According to HSE06 on r2SCAN geometries, an O atom (bonded to 2 Ga and 1 Zn; 3.10 Å from the defect) at interstitial H (charge -1; as a hydroxyl; nearest metals Ga at 2.5 Å, Ga at 2.7 Å, In at 2.8 Å, Ga at 3.2 Å and Zn at 3.2 Å) in amorphous-phase InGaZnO4 (remark: such values missed their lab check; a learned potential made the glass; it may ionize in a larger cell; metals trap two of the electrons, and in HSE06 such forms are almost never as stable as charge +1; includes a lasting rearrangement of the glass) has a ¹⁷O QCC (C_Q) of 4.84 MHz.